When the reaction Si-O + H2 → Si-H + H-O of one molecule with one Si-O bond in non-crystalline Al2SiO5 (at one 1.61 Å bond picked as typical, with the attacked Si bonded to 4 O, and the leaving O to 2 Si at an angle of 144° to the bond, with the molecule beside it, before it reacts) is calculated with r2SCAN+rVV10 (remark: a learned potential made the glass), the distance between the attacked Si and the leaving O is 1.61 Å, the interatomic distance from the attacked Si center to the attacking H of the reacting molecule is 3.57 Å, the r(attacking H···transferred H) is 0.75 Å and the r(leaving O···transferred H) is 4.35 Å.
We ran r2SCAN+rVV10 on the reaction Si-O + HCl → Si-Cl + H-O of one molecule with one Si-O bond in non-crystalline Si4O5N2 (at one 1.64 Å bond picked for a low transition state and for a low product, with the attacked Si bonded to 3 O and 1 N, and the leaving O to 2 Si at an angle of 94° to the bond, in the product) (remark: a learned potential made the glass) and found that its distance between the attacked Si and the leaving O is 2.63 Å, its r(Si_attacked–Cl_molecule) is 2.08 Å, its r(Cl_mol···H_transferred) is 2.79 Å and its r(leaving O···transferred H) is 0.97 Å.
When the reaction Si-O + NH3 → Si-NH2 + H-O of one molecule with one Si-O bond in non-crystalline SiOₓ of composition x = 1.5 (Si44O66 cell) (at one 1.61 Å bond picked as typical, with the attacked Si bonded to 4 O, and the leaving O to 2 Si at an angle of 165° to the bond, with the molecule beside it, before it reacts) is calculated with r2SCAN+rVV10 (remark: the glass is a bond-switching model; other bonds change too), the distance between the attacked Si and the leaving O is 1.62 Å, the r(Si_attacked–N_molecule) is 3.41 Å, the r(N_mol···H_transferred) is 1.02 Å and the r(leaving O···transferred H) is 2.72 Å.
We ran r2SCAN+rVV10 on the reaction Si-O + HCl → Si-Cl + H-O of one molecule with one Si-O bond in SiO2 glass of ordinary density modelled by the bond-switching method (at one 1.62 Å bond picked for a low transition state, with the attacked Si bonded to 4 O, and the leaving O to 2 Si at an angle of 122° to the bond, with the molecule beside it, before it reacts) (remark: the glass is a bond-switching model) and found that its distance between the attacked Si and the leaving O is 1.64 Å, its r(Si_attacked–Cl_molecule) is 3.50 Å, its r(Cl_mol···H_transferred) is 1.29 Å and its r(leaving O···transferred H) is 1.88 Å.
When the reaction Si-O + H2S → Si-SH + H-O of one molecule with one Si-O bond in low-k organosilicate glass (SiCOH) with a 1:3 CH3:Si ratio (Si30C10O55H30 supercell) (at one 1.62 Å bond picked as typical, with the attacked Si bonded to 4 O, and the leaving O to 2 Si at an angle of 137° to the bond, with the molecule beside it, before it reacts) is calculated with r2SCAN+rVV10 (remark: the glass is a bond-switching model), the distance between the attacked Si and the leaving O is 1.62 Å, the r(Si_attacked–S_molecule) is 3.69 Å, the r(S_mol···H_transferred) is 1.34 Å and the r(leaving O···transferred H) is 2.53 Å.
We ran r2SCAN+rVV10 on the reaction Si-O + HCl → Si-Cl + H-O of one molecule with one Si-O bond in non-crystalline SiOₓ of composition x = 1.75 (Si40O70 cell) (at one 1.65 Å bond picked for a low transition state, with the attacked Si bonded to 3 O and 1 Si, and the leaving O to 2 Si at an angle of 146° to the bond, in the product) (remark: the glass is a bond-switching model) and found that its distance between the attacked Si and the leaving O is 3.17 Å, its r(Si_attacked–Cl_molecule) is 2.12 Å, its r(Cl_mol···H_transferred) is 2.04 Å and its r(leaving O···transferred H) is 0.97 Å.
We ran r2SCAN+rVV10 on the reaction Si-O + H2 → Si-H + H-O of one molecule with one Si-O bond in non-crystalline La2Si2O7 (at one 1.64 Å bond picked for a low product, with the attacked Si bonded to 4 O, and the leaving O to 1 Si and 2 La at angles of 96° and 108° to the bond, in the product) (remark: a learned potential made the glass; other bonds change too) and found that its distance between the attacked Si and the leaving O is 3.42 Å, its interatomic distance from the attacked Si center to the attacking H of the reacting molecule is 1.48 Å, its r(attacking H···transferred H) is 2.48 Å and its r(leaving O···transferred H) is 0.98 Å.
We ran r2SCAN+rVV10 on the reaction Si-O + H2 → Si-H + H-O of one molecule with one Si-O bond in non-crystalline Zn2SiO4 (at one 1.61 Å bond picked as typical, with the attacked Si bonded to 4 O, and the leaving O to 1 Si and 2 Zn at angles of 118° and 148° to the bond, at the transition state) (remark: a learned potential made the glass; other bonds change too; reducing the cations instead may be far more favourable; the highest of 2 saddles; the attacked bond doesn't fully break; a higher saddle may lie on the way) and found that its distance between the attacked Si and the leaving O is 1.85 Å, its interatomic distance from the attacked Si center to the attacking H of the reacting molecule is 1.63 Å, its r(attacking H···transferred H) is 2.12 Å and its r(leaving O···transferred H) is 0.98 Å.